Crystal & Symmetry & System & Theory & Remark & Result & observed \\
\hline
GdSb (gadolinium antimonide) & Fm-3m & neutral V_Sb, simulation box of 32 atoms & GGA-PBEsol & - & mean outward shift of the defect site's first shell of neighbours 0.076 Å; largest shift of a host atom 0.076 Å & - \\
ZrGeO4 (zirconium germanate) & P4/nbm & In_Ge, 1-in-4 replacement & PBEsol0 & - & calculated gap between filled and empty levels 0.000 eV; net spin moment of the cell 1 μB; largest spin moment on one atom 0.137 μB & - \\
EuGdO2 (11-20) surface & R3m & slab thickness = 5.7 Å & GGA-PBE & - & work function 2.6 eV & - \\
HfZr4N5 & C2/m & C substituting for N (site 2 of 3), 1 in 15 & MS2 & - & density of states within about 0.4 eV of the Fermi level 0.301 states/eV per atom & - \\
fluorite-type platinum dialuminide & - & - & GGA-PBE & - & lattice constant a 5.944 Å; density 7.878 g/cm³; mean distance to the nearest neighbour 2.574 Å; shortest distance between two atoms 2.574 Å & a = 5.92 Å (cF12), density = 7.963 g/cm³ (X-ray) \\
ordered GeS0.5Te0.5 (010) surface & Cm & slab thickness = 4.0 Å & GGA-PBEsol & - & ionization potential 5.0 eV & - \\
ordered NiGe0.5Si0.5 (100) surface & P2_1 & slab thickness = 9.3 Å & GGA-PBE & - & surface energy 0.6 J/m² & - \\
beta-titanium(III) chloride & - & neutral V_Ti, in the titanium-rich limit, using a cell of 24 atoms & r2SCAN+rVV10 & doubtful: it includes the strain energy of another functional's geometry & formation energy 3.0 eV & - \\